DFT results

[DFT (r2SCAN)] tetragonal AlCaGeF (P4/nmm, No. 129): mean phonon frequency = 213 cm-1, Debye temperature of the mean phonon frequency = 408 K, widest phonon gap = 0 cm-1, zero point energy = 39.6 meV/atom, isochoric specific heat at 298 K = 0.570 J/(g K)
[r2SCAN+rVV10] tetragonal AlGaBaS4 (P4/nbm, No. 125): mean phonon frequency (Ba) = 83 cm-1, mean phonon frequency (Ga) = 183 cm-1, mean phonon frequency (Al) = 341 cm-1, mean phonon frequency (S) = 246 cm-1
[DFT (r2SCAN)] CdSeO4 (Pmn21): mean phonon frequency (Cd) = 114 cm-1, mean phonon frequency (Se) = 335 cm-1, mean phonon frequency (O) = 443 cm-1
[DFT (r2SCAN)] trigonal barium zinc niobium oxide (P-3m1, No. 164): mean phonon frequency (Ba) = 107 cm-1, mean phonon frequency (Zn) = 156 cm-1, mean phonon frequency (Nb) = 254 cm-1, mean phonon frequency (O) = 383 cm-1